formula, case, functional, remark, initial-state O 1s binding-energy shift (relative to its element's mean in the defect-free film) [eV], initial-state O 1s binding-energy shift (relative to the same atom without the defect) [eV]
amorphous InGaZnO4 cooled from the melt at 3 K/ps, "O atom (bonded to 1 In, 2 Ga and 1 Zn; 3.48 Å from the defect) at interstitial H (charge +1; as a hydroxyl; nearest metals Zn at 2.4 Å, Zn at 2.4 Å, In at 2.5 Å, Ga at 2.6 Å and Ga at 2.9 Å)", r2SCAN, "not checked against measurements; a learned potential made the glass; includes a lasting rearrangement of the glass; without the cell's charged background, about 0.2 eV higher per unit of positive charge; with the core hole its sign may differ", 0.14, 0.03